First-principles data

Pt4GeSi (C2/m), (010) surface, 6.0 Å film by DFT (PBE) → surface energy 1.33 J/m²